HISS gives the (100) surface of Ir8Rh (I4/mmm) (12.2 Å film) a calculated VBM–CBM gap of 0.00 eV.
r2SCAN+D3(BJ) gives a sheet of ZrSn3Se8 (P2/m) (2 layers) (remark: doubtful: the cell may not be fully relaxed) a calculated VBM–CBM gap of 0.53 eV.
r²SCAN predicts that a (11-20) film of La3ZnN (about 11 Å thick (on the ordered crystal's own axes), with Lu for the outermost La) has a calculated VBM–CBM gap of 0.00 eV.
HSE predicts that a TaPd₅Al₄(110) slab (#123) (4.2 Å slab) has a calculated VBM–CBM gap of 0.00 eV.
HSE predicts that a PdNiSn(100) slab (#11) (7.7 Å slab) has a calculated VBM–CBM gap of 0.00 eV.
HSE predicts that the (110) surface of Nb4WMo5 (P4/mmm) (6.8 Å film) has a calculated VBM–CBM gap of 0.00 eV.
vdW-DF-cx predicts that a HfCrP(001) slab (#62) (3.7 Å slab) has a calculated VBM–CBM gap of 0.00 eV.
HSE gives the (10-11) surface of Ta6Ni7 (R-3m) (4.1 Å film) a calculated VBM–CBM gap of 0.00 eV.
HSE predicts that NbB₄ (#12) has a calculated VBM–CBM gap of 0.00 eV.
HSE gives Sr2AgGa (P4/mmm) a calculated VBM–CBM gap of 0.00 eV.
DFT-LDA gives BeZnS₂ (#31) a calculated VBM–CBM gap of 2.82 eV.
GGA-PBEsol gives a Ga₂S₂Te(010) slab (#9) (6.9 Å slab) a calculated VBM–CBM gap of 0.98 eV.
r²SCAN predicts that the (100) surface of MoAl (P4/nmm) (8.0 Å film) has a calculated VBM–CBM gap of 0.00 eV.
HSE predicts that an Au₂AgZn(101̄0) slab (#166) (8.4 Å slab) has a calculated VBM–CBM gap of 0.00 eV.
r2SCAN+SOC gives Hf4Rh3Zn (I4/mmm) a calculated VBM–CBM gap of 0.00 eV.
HSE gives the (001) surface of CaPtGe (P21/c) (3.5 Å film) a calculated VBM–CBM gap of 0.00 eV.